First-principles data

Crystal; Symmetry; Theory; Result
orthorhombic CaCuIn2; Cmcm, No. 63; r2SCAN meta-GGA; "absolute value of the nuclear quadrupole coupling constant of copper 6.87 MHz; maximum copper nuclear quadrupole resonance (NQR) frequency 3.71 MHz; EFG Vzz (In) 7.88 ×10²¹ V/m²; asymmetry parameter η of the In EFG tensor 0.55; absolute value of the nuclear quadrupole coupling constant of indium 147 MHz; maximum indium nuclear quadrupole resonance (NQR) frequency 23.9 MHz"
tetragonal InLaMg2; P4/mmm, No. 123; r2SCAN meta-GGA; "absolute value of the nuclear quadrupole coupling constant of magnesium 3.16 MHz; maximum magnesium nuclear quadrupole resonance (NQR) frequency 0.947 MHz; EFG Vzz (In) 10.6 ×10²¹ V/m²; asymmetry parameter η of the In EFG tensor 0.00; absolute value of the nuclear quadrupole coupling constant of indium 198 MHz; maximum indium nuclear quadrupole resonance (NQR) frequency 33.0 MHz"
C15H13NO; Cc; r2SCAN+rVV10; "absolute value of the nuclear quadrupole coupling constant of nitrogen 3.58 MHz; maximum nitrogen nuclear quadrupole resonance (NQR) frequency 2.94 MHz"
cubic AlGeMn6; Pm-3, No. 200; r2SCAN meta-GGA; "absolute value of the nuclear quadrupole coupling constant of aluminum 1.64 MHz; maximum aluminum nuclear quadrupole resonance (NQR) frequency 0.492 MHz; EFG Vzz (Ge) -0.99 ×10²¹ V/m²; asymmetry parameter η of the Ge EFG tensor 0.00; absolute value of the nuclear quadrupole coupling constant of germanium 4.70 MHz; maximum germanium nuclear quadrupole resonance (NQR) frequency 0.784 MHz"
ScPd3Ga2; P63/mmc; r2SCAN meta-GGA; "absolute value of the nuclear quadrupole coupling constant of gallium 27.5 MHz; maximum gallium nuclear quadrupole resonance (NQR) frequency 13.8 MHz"
C20H20Cl2N2O4; P-1; r2SCAN+rVV10; "absolute value of the nuclear quadrupole coupling constant of chlorine 66.8 MHz; maximum chlorine nuclear quadrupole resonance (NQR) frequency 33.5 MHz"
Ba2Mg2Zn3; C2/m; r2SCAN meta-GGA; "absolute value of the nuclear quadrupole coupling constant of magnesium 2.99 MHz; maximum magnesium nuclear quadrupole resonance (NQR) frequency 0.859 MHz"
LaScAs; P4/nmm; r2SCAN+rVV10; "absolute value of the nuclear quadrupole coupling constant of scandium 5.08 MHz; maximum scandium nuclear quadrupole resonance (NQR) frequency 1.09 MHz; EFG Vzz (As) 3.31 ×10²¹ V/m²; asymmetry parameter η of the As EFG tensor 0.00; absolute value of the nuclear quadrupole coupling constant of arsenic 24.9 MHz; maximum arsenic nuclear quadrupole resonance (NQR) frequency 12.4 MHz"
TaMn2B4; Immm; r2SCAN meta-GGA; "absolute value of the nuclear quadrupole coupling constant of manganese 21.2 MHz; maximum manganese nuclear quadrupole resonance (NQR) frequency 6.06 MHz"
monoclinic C2H3BF4LiN; P2_1/c, No. 14; r2SCAN+rVV10; "absolute value of the nuclear quadrupole coupling constant of boron 0.375 MHz; maximum boron nuclear quadrupole resonance (NQR) frequency 0.189 MHz; EFG Vzz (N) -6.64 ×10²¹ V/m²; asymmetry parameter η of the N EFG tensor 0.01; absolute value of the nuclear quadrupole coupling constant of nitrogen 3.28 MHz; maximum nitrogen nuclear quadrupole resonance (NQR) frequency 2.47 MHz"
rhombohedral Cu2Ga2LaSc2; R-3m, No. 166; r2SCAN meta-GGA; "absolute value of the nuclear quadrupole coupling constant of scandium 11.0 MHz; maximum scandium nuclear quadrupole resonance (NQR) frequency 2.37 MHz; EFG Vzz (Cu) 3.88 ×10²¹ V/m²; asymmetry parameter η of the Cu EFG tensor 0.00; absolute value of the nuclear quadrupole coupling constant of copper 20.6 MHz; maximum copper nuclear quadrupole resonance (NQR) frequency 10.3 MHz"
orthorhombic CuS3SrZr; Cmcm, No. 63; r2SCAN meta-GGA; "absolute value of the nuclear quadrupole coupling constant of copper 4.17 MHz; maximum copper nuclear quadrupole resonance (NQR) frequency 2.12 MHz; EFG Vzz (Zr) -4.23 ×10²¹ V/m²; asymmetry parameter η of the Zr EFG tensor 0.52; absolute value of the nuclear quadrupole coupling constant of zirconium 18.0 MHz; maximum zirconium nuclear quadrupole resonance (NQR) frequency 5.16 MHz"
YHBrCl; R3m; r2SCAN+rVV10; "absolute value of the nuclear quadrupole coupling constant of chlorine 0.887 MHz; maximum chlorine nuclear quadrupole resonance (NQR) frequency 0.444 MHz"
hexagonal Al3NiPd2Sc3; P-62m, No. 189; r2SCAN meta-GGA; "absolute value of the nuclear quadrupole coupling constant of nickel 10.2 MHz; maximum nickel nuclear quadrupole resonance (NQR) frequency 5.08 MHz; EFG Vzz (Pd) 13.1 ×10²¹ V/m²; asymmetry parameter η of the Pd EFG tensor 0.00; absolute value of the nuclear quadrupole coupling constant of palladium 208 MHz; maximum palladium nuclear quadrupole resonance (NQR) frequency 62.5 MHz"
Sr2Ag3InGa4; P-4m2; r2SCAN meta-GGA; "absolute value of the nuclear quadrupole coupling constant of indium 92.1 MHz; maximum indium nuclear quadrupole resonance (NQR) frequency 15.3 MHz"
orthorhombic Cu2NiSc3; Cmmm, No. 65; r2SCAN meta-GGA; "absolute value of the nuclear quadrupole coupling constant of copper 0.959 MHz; maximum copper nuclear quadrupole resonance (NQR) frequency 0.514 MHz"